AuCoSr₄ (space group P4/mmm, #123) was studied in GGA-PBEsol, where its near-Fermi-level density of states (DOS, window half-width ≈ 0.2 eV) equals 0.649 states/eV per atom, its GH equals 8.34 GPa, its Hill Young's modulus EH equals 22.71 GPa, its elastic stiffness coefficient c11 equals 40.69 GPa, its elastic stiffness coefficient c12 equals 32.05 GPa and its elastic stiffness coefficient c13 equals 8.74 GPa. Within r²SCAN, BaCrO3 (space group Pm-3m) (on the lattice of BaMoO3) is found to have a near-Fermi-level density of states (DOS, window half-width ≈ 0.2 eV) of 0.776 states/eV per atom, a spin polarization around the Fermi energy of 100 % and a largest atomic spin magnetic moment of 2.029 μB. ThCr2Si2-type Rh₂BaAs₂ was studied in GGA-PBEsol, where its near-Fermi-level density of states (DOS, window half-width ≈ 0.2 eV) equals 0.639 states/eV per atom. MnZr₃O (space group Pm3̄m, #221) (-1% uniaxial strain along [110]) was studied in PBEsol+U, where its near-Fermi-level density of states (DOS, window half-width ≈ 0.2 eV) equals 0.954 states/eV per atom, its spin polarization around the Fermi energy equals -33.35 % and its largest atomic spin magnetic moment equals 4.282 μB. SnTaS₃Te (space group P3m1, #156) was studied in rev-vdW-DF2, where its near-Fermi-level density of states (DOS, window half-width ≈ 0.2 eV) equals 0.678 states/eV per atom. Within r2SCAN+D3(BJ)-ATM, Nb₃Mo₅ (space group P4/mmm, #123) is found to have a near-Fermi-level density of states (DOS, window half-width ≈ 0.2 eV) of 0.465 states/eV per atom. Within HSEsol, PtSrBaI (space group P2₁/m, #11) is found to have a near-Fermi-level density of states (DOS, window half-width ≈ 0.2 eV) of 0.312 states/eV per atom. ZnAuTi₂ (space group I4/mmm, #139) was studied in HSE06, where its near-Fermi-level density of states (DOS, window half-width ≈ 0.2 eV) equals 0.854 states/eV per atom and its average Fermi velocity equals 4.370 10⁵ m/s. Ge3C (space group P3m1) (-1.6% biaxial strain in the (10-10) plane) was studied in HSE06, where its near-Fermi-level density of states (DOS, window half-width ≈ 0.2 eV) equals 0.095 states/eV per atom. Within OFR2, PtLaGe₂Si (space group I4mm, #107) is found to have a near-Fermi-level density of states (DOS, window half-width ≈ 0.2 eV) of 0.268 states/eV per atom. Within r²SCAN, Mg2Cu3Si (space group R-3m) is found to have a near-Fermi-level density of states (DOS, window half-width ≈ 0.2 eV) of 0.228 states/eV per atom. GaInCu₂Ti₂ (space group P6̄m2, #187) was studied in r²SCAN, where its near-Fermi-level density of states (DOS, window half-width ≈ 0.2 eV) equals 0.869 states/eV per atom, its orientationally averaged unscreened plasma frequency equals 4.068 eV, its ωp (basal plane) equals 2.872 eV, its Drude plasma frequency for light polarized along c equals 5.757 eV, its directionally averaged resistivity–mean free path product equals 10.22 10⁻¹⁶ Ω m² and its in-plane ρ0 × λ (⊥ c) equals 19.54 10⁻¹⁶ Ω m². Within LDA, Pt₂YCa (space group P4/mmm, #123) is found to have a near-Fermi-level density of states (DOS, window half-width ≈ 0.2 eV) of 0.435 states/eV per atom and an average Fermi velocity of 6.821 10⁵ m/s. Within r²SCAN, Ti2CuPdGa2 (space group P-6m2) is found to have a near-Fermi-level density of states (DOS, window half-width ≈ 0.2 eV) of 0.750 states/eV per atom, an orientationally averaged unscreened plasma frequency of 4.649 eV, an ωp (basal plane) of 3.013 eV, a Drude plasma frequency for light polarized along c of 6.832 eV, a directionally averaged resistivity–mean free path product of 9.313 10⁻¹⁶ Ω m² and an in-plane ρ0 × λ (⊥ c) of 20.44 10⁻¹⁶ Ω m². Pb₃GaHf₂ (space group P4̄m2, #115) (at 3 GPa) was studied in GGA-PBEsol, where its near-Fermi-level density of states (DOS, window half-width ≈ 0.2 eV) equals 0.618 states/eV per atom. Pt₂HfSe₄Te₂ (space group P3̄m1, #164) (on the lattice of TiPt2Se4Te2) was studied in mTASK (remark: doubtful), where its near-Fermi-level density of states (DOS, window half-width ≈ 0.2 eV) equals 0.195 states/eV per atom. PbSnSi (space group P3m1, #156) (on the lattice of SnGeSi) was studied in optB88-vdW, where its near-Fermi-level density of states (DOS, window half-width ≈ 0.2 eV) equals 0.194 states/eV per atom. Within WC, TiRuC (space group Pmn21) is found to have a near-Fermi-level density of states (DOS, window half-width ≈ 0.2 eV) of 0.505 states/eV per atom. PbInCuTe₃Se (space group P1, #1) was studied in LDA, where its near-Fermi-level density of states (DOS, window half-width ≈ 0.2 eV) equals 0.194 states/eV per atom. V₂Zr (space group I4/mmm, #139) was studied in r2SCAN+SOC, where its near-Fermi-level density of states (DOS, window half-width ≈ 0.2 eV) equals 1.176 states/eV per atom and its average Fermi velocity equals 2.688 10⁵ m/s. Within BEEF-vdW, AgAl3 (space group Pmmm) (on the lattice of NiAl3) is found to have a near-Fermi-level density of states (DOS, window half-width ≈ 0.2 eV) of 0.327 states/eV per atom and an average Fermi velocity of 10.59 10⁵ m/s. PtNiB₂ (space group I4̄m2, #119) (at 4.5 GPa) was studied in GGA-PBEsol, where its near-Fermi-level density of states (DOS, window half-width ≈ 0.2 eV) equals 0.138 states/eV per atom. Ni₅Pt (space group P4/mmm, #123) was studied in LDA, where its near-Fermi-level density of states (DOS, window half-width ≈ 0.2 eV) equals 1.765 states/eV per atom, its spin polarization around the Fermi energy equals -73.55 % and its largest atomic spin magnetic moment equals 0.650 μB. Within HSE12s, GaCoMn (space group I4mm, #107) is found to have a near-Fermi-level density of states (DOS, window half-width ≈ 0.2 eV) of 0.353 states/eV per atom, a spin polarization around the Fermi energy of -36.72 % and a largest atomic spin magnetic moment of 4.346 μB.